HfAgAu in I4mm | r²SCAN | reflectivity at 450 nm 51 % | reflectivity at 550 nm 51 % | reflectivity at 633 nm 47 % | reflectivity at 650 nm 46 %
Fe2Co3 in No. 12 | r²SCAN | reflectivity at 450 nm 51 % | reflectivity at 550 nm 54 % | reflectivity at 633 nm 57 % | reflectivity at 650 nm 57 %
Na2MgIn in No. 216 | r²SCAN | reflectivity at 450 nm 71 % | reflectivity at 550 nm 70 % | reflectivity at 633 nm 71 % | reflectivity at 650 nm 68 %
YIr3Si7 in No. 167 | r²SCAN | reflectivity at 450 nm 48 % | reflectivity at 550 nm 46 % | reflectivity at 633 nm 47 % | reflectivity at 650 nm 48 %
La3PSe2 in No. 15 | r2SCAN+rVV10 | reflectivity at 450 nm 22 % | reflectivity at 550 nm 16 % | reflectivity at 633 nm 8 % | reflectivity at 650 nm 7 %
BaIrPd2Ga4 in No. 166 | r²SCAN | reflectivity at 450 nm 33 % | reflectivity at 550 nm 51 % | reflectivity at 633 nm 55 % | reflectivity at 650 nm 55 %
TiCoPtAl in No. 216 | r²SCAN | reflectivity at 450 nm 49 % | reflectivity at 550 nm 53 % | reflectivity at 633 nm 48 % | reflectivity at 650 nm 48 %
Rb2HgPtBr6 in No. 225 | r2SCAN+rVV10 | reflectivity at 450 nm 17 % | reflectivity at 550 nm 19 % | reflectivity at 633 nm 49 % | reflectivity at 650 nm 56 %
SmRhIn in P-62m | r²SCAN | reflectivity at 450 nm 55 % | reflectivity at 550 nm 49 % | reflectivity at 633 nm 47 % | reflectivity at 650 nm 47 %
IrAg2Zn8 in Immm | r²SCAN | reflectivity at 450 nm 56 % | reflectivity at 550 nm 54 % | reflectivity at 633 nm 59 % | reflectivity at 650 nm 60 %
Sr2IrCuIn4 in No. 38 | r²SCAN | reflectivity at 450 nm 50 % | reflectivity at 550 nm 48 % | reflectivity at 633 nm 52 % | reflectivity at 650 nm 54 %
ordered Ta2In0.5Al0.5C in No. 187 | r²SCAN | reflectivity at 450 nm 44 % | reflectivity at 550 nm 41 % | reflectivity at 633 nm 47 % | reflectivity at 650 nm 49 %